Simulation summary

AlScIn2As4 (space group P3m1, #156)
functional: PET-OMat-S (machine-learned potential)
polycrystalline shear modulus in the Voigt-Reuss-Hill approximation: 18.85 GPa
VRH Young's modulus: 50.51 GPa
elastic stiffness constant C11: 81.62 GPa
elastic stiffness constant C12: 38.94 GPa
elastic stiffness constant C13: 35.52 GPa
elastic stiffness constant C33: 90.59 GPa